Computed values

DFT (r2SCAN) run on amorphous InGaZnO4, In atom (bonded to 6 O; 3.88 Å from the defect) at an O vacancy (charge +2; the missing O was bonded to 2 Ga and 1 Zn; nearest metals Zn at 1.9 Å, Ga at 2.1 Å, Ga at 2.7 Å, In at 3.6 Å and Ga at 3.8 Å) (remark: not checked against measurements; a learned potential made the glass; includes a lasting rearrangement of the glass; without the cell's charged background, about 0.2 eV higher per unit of positive charge; with the core hole its sign may differ) finished: initial-state chemical shift of the In 1s binding energy from its mean in the defect-free film = 0.02 eV, change in the atom's initial-state In 1s binding energy on introducing the defect = 0.18 eV